Calculated properties

At the r2SCAN level, Au5Al2Bi (space group Immm) shows a worst-axis ρ_0λ of 22.8 ×10⁻¹⁶ Ω m².
According to r2SCAN+U, ZnNiO2 (space group R-3m) has a separation of the two highest valence bands in the VBM spin channel of 0.00 eV.
At the r2SCAN+rVV10 level, Y3ScTe4 (space group Cmmm) shows a calculated band gap of 0.0 eV.
According to r2SCAN, TiNi6Al5 (space group Immm) has an imaginary part of the interband dielectric function at 0.5 eV of 88, an imaginary part of the interband dielectric function at 0.75 eV of 45, an imaginary part of the interband dielectric function at 1 eV of 23, an imaginary part of the interband dielectric function at 1.25 eV of 20, an imaginary part of the interband dielectric function at 1.5 eV of 17 and an imaginary part of the interband dielectric function at 2 eV of 15.
At the r2SCAN+rVV10 level, Cs2NaSb (space group P63/mmc) shows an energy separation between the two highest valence bands of 0.00 eV.
Measurements on Al2O3 (C2/m) find a band gap of 7.4 eV (θ). At the GW (G0W0 from r2SCAN) level, theta-aluminum oxide shows a calculated band gap of 8.1 eV.
At the r2SCAN level, YSc2Ir3 (space group P4/mmm) shows a compression modulus of 164 GPa.
At the r2SCAN level, AgFe2S3 (space group P21/c) shows a 44 component of the elastic stiffness tensor in Voigt notation of 14.7 GPa, a 55 component of the elastic stiffness tensor in Voigt notation of 19.1 GPa, a 66 component of the elastic stiffness tensor in Voigt notation of 13.0 GPa, a 15 component of the elastic stiffness tensor in Voigt notation of -1.5 GPa, a 25 component of the elastic stiffness tensor in Voigt notation of -0.2 GPa and a 35 component of the elastic stiffness tensor in Voigt notation of 0.9 GPa.
At the r2SCAN level, Co2NbIn (space group Fm-3m) shows a D(E_F) of 0.21 per eV per atom.
At the r2SCAN shifted to the HSE06 gap + SOC level, CsAt2 (space group I4/mmm) shows a RI at 589 nm (polarization ⊥ c) of 1.91 and a refractive index at 589 nm for light polarized along c of 1.42.
According to r2SCAN+U, Sr3LaV4O12 (space group I4/m) has an oxygen 2p occupation number per atom of 5.0 and an oxygen 2p band centre (filled states only, Fermi level at zero) of -4.53 eV.
At the r2SCAN+rVV10 level, C4H10N8O6Sr (space group P-1) shows an electron density-of-states effective mass of 11 mₑ, an effective density of states for electrons at T = 300 K of 8.8e+20 cm⁻³, a CB1–CB2 separation of 0.08 eV, a hole mass of 16 mₑ, a m*_DOS,h of 9.9 mₑ and an effective valence band density of states (300 K) of 7.8e+20 cm⁻³.
At the r2SCAN level, BaZnGa3 (space group I4mm) shows a magnitude of e²qQ/h at the Zn site of 1.64 MHz and a frequency of the uppermost Zn NQR line of 0.491 MHz.
At the r2SCAN+rVV10 level, C15H14FNO2 (space group P-1) shows a ΔH_f of -0.2 eV atom⁻¹.
According to r2SCAN+rVV10, CsGdCdTe3 (space group Cmcm) has a size of the spin moment per gadolinium atom with spin-orbit interaction included of 6.99 μB.
At the r2SCAN level, Ti6CrSn2 (space group P-62m) shows a Curie-Weiss temperature θ_CW of -636 K.
At the r2SCAN level, Ca3La2Rh2 (space group C2/m) (remark: metallic, and in good metals electrons carry most of the heat) shows a K/G of 1.85, a v_l of 3.41 km/s, a speed of sound (transverse waves) of 1.91 km/s, a mean sound velocity v_m of 2.13 km/s, a T_D of 203 K and a κ_L,min of 0.41 W/(m·K).
According to r2SCAN+U+rVV10, Ni(H3PO4)2(H2PO4)2 (space group P-1) has an electron density-of-states effective mass of 12 mₑ, an effective density of states for electrons at T = 300 K of 1.1e+21 cm⁻³, an energy offset of the next same-spin conduction band of 0.09 eV, an absolute energy difference between the majority- and minority-spin conduction band edges of 1.24 eV, a hole mass of 12 mₑ and a m*_DOS,h of 6.6 mₑ.
At the r2SCAN level, Sc2Pd (space group P-62m) shows an imaginary part of the interband dielectric function at 0.5 eV of 32, an imaginary part of the interband dielectric function at 0.75 eV of 20, an imaginary part of the interband dielectric function at 1 eV of 30, an imaginary part of the interband dielectric function at 1.25 eV of 26, an imaginary part of the interband dielectric function at 1.5 eV of 20 and an imaginary part of the interband dielectric function at 2 eV of 10.
At the r2SCAN level, Na5RuO5 (space group C2/m) shows a m_e*[010] of 0.11 mₑ and an electron effective mass at 27° from c* of 6.6 mₑ.
According to r2SCAN, BaSr17 (space group C2/m) has a principal EFG component V_zz at the Ba site of -4.06 ×10²¹ V/m², an asymmetry parameter η of the Ba EFG tensor of 0.01, a magnitude of e²qQ/h at the Ba site of 23.2 MHz and a frequency of the uppermost Ba NQR line of 11.6 MHz.
At the r2SCAN shifted to the HSE06 gap level, Na2NdSmS4 (space group P2/m) shows a zero-frequency electronic refractive index of 2.24, an ion-clamped dielectric constant of 5.02, a n(589 nm) of 2.36, a Δn(λ → ∞) of 0.124, a refractive-index anisotropy at 589 nm of 0.153 and a reciprocal dispersive power of 13.
At the r2SCAN level, La4RuSb (space group P2_1/m) shows a worst-axis ρ_0λ of 44.8 ×10⁻¹⁶ Ω m² and a current spin polarization of 9 %.
According to r2SCAN+U, RbBe2VF8 (space group R-3) has a calculated min. direct gap of 1.96 eV.
According to r2SCAN, Sr2PdTiO6 (space group I4/m) has a r2SCAN band gap before spin-orbit correction of 1.04 eV.
According to r2SCAN+rVV10, K2PuSnS4 (space group P2/m) has an a-axis hole effective mass of 0.96 mₑ and a m_h* along b of 2.6 mₑ.
According to r2SCAN, Ba2CuAl4Si3 (space group P-4m2) has a Ba 5d contribution to N(E_F) in states per eV per Ba atom of 0.34, a Cu 3d contribution to N(E_F) in states per eV per Cu atom of 0.068, an Al 3p contribution to N(E_F) in states per eV per Al atom of 0.23 and a Si 3p contribution to N(E_F) in states per eV per Si atom of 0.11.
At the r2SCAN level, Mn6CoRu (space group Cmmm) shows a magnetic moment per atom of 1.1 Bohr magnetons per atom.
According to r2SCAN, ScPd2Al3 (space group P6/mmm) has a Pd–Al nearest-neighbor distance of 2.58 Å and a Sc–Pd nearest-neighbor distance of 3.03 Å.
According to r2SCAN, NaAcAu2P2 (space group P-3m1) has a density of states at the Fermi level with spin-orbit coupling of 0.08 per eV per atom.
According to r2SCAN+rVV10, KScPuBr6 (space group P-31c) has an electron density-of-states effective mass of 4.6 mₑ, an effective density of states for electrons at T = 300 K of 2.5e+20 cm⁻³, an energy offset of the next same-spin conduction band of 0.00 eV, an absolute energy difference between the majority- and minority-spin conduction band edges of 0.32 eV, a hole mass of 27 mₑ and a m*_DOS,h of 15 mₑ.
At the r2SCAN+rVV10 level, La5GaBi2 (space group Pbam) shows a lanthanum 5d occupation number per atom of 2.1, a lanthanum 5d band centre (filled states only, Fermi level at zero) of -1.61 eV, a lanthanum 4f occupation number per atom of 0.1, a lanthanum 4f band centre (filled states only, Fermi level at zero) of -1.35 eV, a gallium 4s occupation number per atom of 1.2 and a gallium 4s band centre (filled states only, Fermi level at zero) of -5.72 eV.